Computed values

With r²SCAN+D3(BJ), we obtain for trigonal WVS₃Se (P3m1) a density of states within about 0.4 eV of the Fermi level of 0.188 states/eV per atom, a spin polarisation near the Fermi level of -43.23 %, a shear modulus (Hill average) of 37.16 GPa, a Young's modulus (Hill average) of 90.86 GPa, an elastic constant C11 of 210.0 GPa and an elastic constant C12 of 51.27 GPa. Calculations on rhombohedral SnAg₅ (R32) with LDA yield a density of states within about 0.2 eV of the Fermi level of 0.276 states/eV per atom. With PBEsol+DMFT, we obtain for tetragonal Rh₃Mn₂In (P4/mmm) (-1.6% uniaxial strain along [001]) a largest lasting moment of a d shell in the paramagnet of 3.818 μB and a largest instantaneous moment of a d shell of 3.946 μB. With AM05, we obtain for tetragonal CuRbSi₂ (P4₂/mmc) a formation energy of 0.70 eV per atom. With GW (G₀W₀@r²SCAN), we obtain for triclinic C₈H₂₆Al₂N₄ (P1̄) a computed band gap of 6.20 eV. Calculations on cubic Rh₃Ru₅ (Im3̄m) with PET-OMat-S (machine-learned potential) yield a volume of 14.3 Å³ per atom. Calculations on triclinic C₁₆H₁₀ZnN₄O₂ (P1̄) (+2.4% uniaxial strain along [100]) with rSCAN yield a computed band gap of 2.71 eV. With PBEsol, we obtain for orthorhombic GaAuCa (Pnma) (+5.4% shear strain between [001] and [100]) a density of states within about 0.4 eV of the Fermi level of 0.479 states/eV per atom, an energy relative to the unstrained cell of 4.048 meV/atom and a shear stress of 1.141 GPa. Calculations on tetragonal Hg₂ZrSb (I4̄m2) with r²SCAN yield a density of states within about 0.2 eV of the Fermi level of 0.519 states/eV per atom and a mean Fermi velocity of 4.382 10⁵ m/s. Calculations on CuCdAlSe3 (Cm) with SevenNet-l3i5 (machine-learned potential) yield a bulk modulus of 56 GPa. Calculations on orthorhombic SnI₃Br (Pmn2₁) with TM yield a computed band gap of 2.12 eV. Calculations on Be3ZnSTe3 (R3m) with PET-OMat-S (machine-learned potential) yield an elastic constant C44 of 32.59 GPa, a Poisson's ratio (Hill average) of 0.238, a longitudinal speed of sound in a polycrystal of 4.688 km/s, a transverse speed of sound in a polycrystal of 2.747 km/s and an elastic Debye temperature of 323.4 K.